Calculated properties

Calculations on Co2PtS3 (cobalt platinum sulfide) (space group P-4m2) (transition: Néel) with PBE+U linear response, mean field yield a mean-field Néel temperature T_N from linear-response theory of 317 K.
With r2SCAN linear response, mean field, we obtain for TiTc2O6 (titanium technetium oxide) (space group C2/m) a mean-field Néel temperature T_N from linear-response theory of 1057 K.
With r2SCAN linear response, mean field, we obtain for Li2FeN2 (lithium iron nitride) (space group Ibam) a mean-field Néel temperature T_N from linear-response theory of 1907 K.
Calculations on MnCuP (space group P4/nmm) with r2SCAN linear response, mean field yield a mean-field Néel temperature T_N from linear-response theory of 1378 K.
With r2SCAN+U linear response, we obtain for K2Ni2CoF9 (potassium nickel cobalt fluoride) (space group P3m1) (transition: Néel) a mean-field Néel temperature T_N from linear-response theory of 399 K, a Curie-Weiss temperature from linear response of -347 K, a magnon band width W_mag (linear-response method) of 106 meV and a linear-response magnon speed of 25.2 km s⁻¹.
Calculations on Sr2MnP2 (space group Cmc21) with r2SCAN linear response, mean field yield a mean-field Néel temperature T_N from linear-response theory of 307 K.
With r2SCAN linear response, mean field, we obtain for KVWCl6 (potassium vanadium tungsten chloride) (space group P1) (transition: Néel) a mean-field Néel temperature T_N from linear-response theory of 563 K.
With r2SCAN linear response, we obtain for Ba2Sr2Os2O9 (barium strontium osmium oxide) (space group P321) (transition: Néel) a mean-field Néel temperature T_N from linear-response theory of 688 K, a Curie-Weiss temperature from linear response of -876 K, a magnon band width W_mag (linear-response method) of 132 meV and a linear-response magnon speed of 47.8 km s⁻¹.